Calculations on Ta3Fe [P4/mmm] with r2SCAN yield a d ln μ/d ln V of the magnetic moment μ of 2.56 and a modulus of hydrostatic compression of 200 GPa. With r2SCAN, we obtain for C<sub>4</sub>Ca<sub>2</sub>Co<sub>3</sub>Fe<sub>2</sub> [Fmmm, #69] a d ln μ/d ln V of the magnetic moment μ of 5.14 and a modulus of hydrostatic compression of 194 GPa. Calculations on EuNbO3 [Imma] with r2SCAN yield a d ln μ/d ln V of the magnetic moment μ of 0.17 and a modulus of hydrostatic compression of 184 GPa. Calculations on Co<sub>5</sub>RhW<sub>2</sub> [Amm2, #38] with r2SCAN yield a d ln μ/d ln V of the magnetic moment μ of 2.82 and a modulus of hydrostatic compression of 251 GPa. Calculations on CrCu<sub>2</sub>S<sub>8</sub>Ti<sub>3</sub> [R-3m, #166] with r2SCAN yield a d ln μ/d ln V of the magnetic moment μ of 2.87 and a modulus of hydrostatic compression of 97.2 GPa. With r2SCAN, we obtain for MgMnS<sub>4</sub>Ti [Imma, #74] a d ln μ/d ln V of the magnetic moment μ of 0.00 and a modulus of hydrostatic compression of 73.7 GPa. With r2SCAN, we obtain for FeMo<sub>3</sub>NNi [P2<sub>1</sub>3, #198] a d ln μ/d ln V of the magnetic moment μ of 1.10 and a modulus of hydrostatic compression of 269 GPa. With r2SCAN, we obtain for Ta2Mn3Si [P63/mmc] a d ln μ/d ln V of the magnetic moment μ of 2.30 and a modulus of hydrostatic compression of 201 GPa. Calculations on Sn<sub>7</sub>Ti<sub>10</sub> [P-31m, #162] with r2SCAN yield a d ln μ/d ln V of the magnetic moment μ of 8.18 and a modulus of hydrostatic compression of 108 GPa. With r2SCAN, we obtain for CrFe<sub>7</sub> [Fm-3m, #225] a d ln μ/d ln V of the magnetic moment μ of 0.61 and a modulus of hydrostatic compression of 159 GPa. Calculations on HfMoMn4 [F-43m] with r2SCAN yield a d ln μ/d ln V of the magnetic moment μ of 1.37 and a modulus of hydrostatic compression of 110 GPa. With r2SCAN, we obtain for Ba<sub>2</sub>HfO<sub>6</sub>Y [Fm-3m, #225] a d ln μ/d ln V of the magnetic moment μ of 0.48 and a modulus of hydrostatic compression of 129 GPa. With r2SCAN+rVV10, we obtain for La<sub>2</sub>P<sub>2</sub>Y [P4/mbm, #127] a d ln μ/d ln V of the magnetic moment μ of 3.81 and a modulus of hydrostatic compression of 74.3 GPa. Calculations on Sc4HfAl2 [R-3m] with r2SCAN yield a d ln μ/d ln V of the magnetic moment μ of 2.20 and a modulus of hydrostatic compression of 71.2 GPa. Calculations on FeNi4Ir2 [C2/m] with r2SCAN yield a d ln μ/d ln V of the magnetic moment μ of 1.25 and a modulus of hydrostatic compression of 234 GPa. With r2SCAN+rVV10, we obtain for Ca2Sc3Bi4 [P21/c] a d ln μ/d ln V of the magnetic moment μ of 0.28 and a modulus of hydrostatic compression of 54.7 GPa.